Crystal  Symmetry  Case  Functional  Magnetic moment of Au [μB]  Relaxation volume [Å³]  Shortest Au-V distance [Å]  Shortest Au-Al distance [Å]
AlV2C  No. 194  gold on the aluminum site (Au_{Al})  r²SCAN  0  3.9  2.77  2.84